Compound; Symmetry; Case; Functional; Remark; Result
In8 Zn1; I4/mmm; (101) facet, 8.2 Å film; PET-OMAD-S (machine-learned potential); -; surface energy σ 0.42 J m⁻²
Ca1 O5 Te1 Zn1; C2/c; (010) facet, 9.2 Å film; BEEF-vdW; -; IP 6.38 eV
Ca3CoIn3Sn2; P-62m; neutral Ca vacancy, 27-atom cell, from the pure elements; PET-OMAD-S (machine-learned potential); -; formation energy 1.70 eV
Ga1 Pd2 Y2; P4/mbm; (100) facet, 11.2 Å film; HISS; -; computed bandgap 0.00 eV
Al1 Cu3; P6₃/mmc; -; r2SCAN+D3(BJ)-ATM; -; electronic density of states near the Fermi level (within about 0.2 eV) 0.293 states/eV per atom
Ta4Nb5; I4/mmm; (100) surface, 19.7 Å film; HSE06 hybrid DFT; doubtful: it includes the strain energy of another functional's geometry; surface energy σ 2.47 J m⁻²
Ag1 Au1 Pd2 Sn4; P-3m1; (11-20) facet, 10.4 Å film; r2SCAN meta-GGA; -; work function 4.44 eV
Al1 F6 In2; C2/m; (010) facet, 14.5 Å film; DFT-LDA; doubtful; work function 6.10 eV